monoclinic silver indium selenide (#12) was studied in GGA-PBEsol, where its density of states within about 0.4 eV of the Fermi energy equals 0.361 states/eV per atom.
Within LDA, cubic Nb₃Hg intermetallic (#223) is found to have a density of states within about 0.2 eV of the Fermi energy of 1.564 states/eV per atom.
Within HSE06, orthorhombic lead copper oxide PbCu₂O₃ (#65) is found to have a compression modulus of 106 GPa.
Within r²SCAN, chalcostibite copper antimony disulfide (under uniaxial strain of +3.6% in the [100] direction, other dimensions fixed) is found to have a lowest q = 0 optical phonon frequency ν_opt (minus sign if imaginary) of 33.32 cm⁻¹.
orthorhombic In₄PAs₃ (#25) was studied in PET-OMat-S (machine-learned potential), where its atomic volume equals 29 Å3/atom.
Within LDA, CsNaSeF6 (P312) (+2% biaxial strain in the (0001) plane) is found to have an atomic volume of 19 Å3/atom.
α-Bi₂SeO₅ (+1.6% [001] uniaxial strain) was studied in HSE12+SOC, where its theoretical minimum direct band gap equals 4.130 eV.
Within HSE06, rhombohedral barium hexafluorostannate (#166) (+1% [112̄0] uniaxial strain) is found to have a theoretical energy band gap of 7.6 eV.
orthorhombic potassium copper sulfide KCuS (#63) was studied in N12, where its electron band mass equals 0.20 m_0.
Within r²SCAN, tetragonal TiZnIn₂ intermetallic (#123) (remark: doubtful) is found to have an average vF of 6.347 10⁵ m/s.
orthorhombic indium gallium aluminum arsenide InGaAlAs₃ (#44) (fixed InGaAlP₃ cell) was studied in HSE06, where its theoretical energy band gap equals 1.8 eV.
rhombohedral calcium scandium bismuth oxide Ca₂ScBiO₆ (#148) was studied in r²SCAN, where its atomic volume equals 13 Å3/atom.